Simulation summary

Au₂CsK₂RbSb₂ (Pm)
functional: r2SCAN-L
remark: doubtful: it includes the strain energy of another functional's geometry
formation energy: -0.58 eV per atom

BrCd₂Cl₃ (Pmm2)
functional: r2SCAN+D3(BJ)
density: 4.311 g/cm³
mean distance to the nearest neighbour: 2.612 Å
lattice constant a: 3.901 Å
lattice constant b: 5.309 Å
mean distance from the Cd site to its 4 nearest neighbours: 2.642 Å

InY₂Zn (P4/mmm), -1.2% uniaxial strain along [001]
functional: MS0
volume: 24.3 Å³ per atom

AgLiNaSb (P6₃mc), +1% biaxial strain in the (0001) plane
functional: DFT (PBEsol)
lowest optical phonon at the zone centre (negative if imaginary): 35.75 cm⁻¹

Al₂AsGaInP₃ (Amm2)
functional: PBEsol+D3
theoretical band gap: 1.26 eV

Al₃As₂GaPSb (P1)
functional: SevenNet-0+D3(BJ) (machine-learned potential)
formation energy: -0.35 eV per atom

Ag₂CaGa₃ (P6/mmm), on the lattice of CaCu2Ga3
functional: DFT (PBEsol)
mean distance to the nearest neighbour: 2.616 Å
mean distance from the Ag site to its 6 nearest neighbours: 2.525 Å

1T-PdSe2 (P-3m1)
functional: OFR2
density of states within about 0.2 eV of the Fermi level: 0.403 states/eV per atom
mean Fermi velocity: 5.306 10⁵ m/s

HfV2Al2In2 (Imm2)
functional: PET-OMat-S (machine-learned potential)
volume: 17.8 Å³ per atom

Bi₃SbTl₄ (P-43m), on the lattice of In4SbBi3
functional: hybrid DFT (HSE06)
density of states within about 0.2 eV of the Fermi level: 0.106 states/eV per atom

GaGeNaS₃Se (P1)
functional: DFT (PBEsol)
volume: 24.7 Å³ per atom

CuScSi (P6₃/mmc)
functional: DFT (LDA)
volume: 15.0 Å³ per atom

Cl₂CoO₂Sr₂ (I4/mmm)
functional: r2SCAN+rVV10
formation energy: -2.51 eV per atom

MgO₂Zn (Pmmn), at 8 GPa
functional: DFT (r2SCAN)
lattice constant a: 2.962 Å
lattice constant b: 4.175 Å
lattice constant c: 5.909 Å
density: 5.532 g/cm³
mean distance to the nearest neighbour: 2.070 Å
shortest distance from Zn to its first shell of neighbours: 2.087 Å

BiNaSe₂ (R-3m)
functional: BEEF-vdW
theoretical band gap: 1.17 eV

AlAuGaMg₄Pt₃ (P1)
functional: OFR2
formation energy: -0.72 eV per atom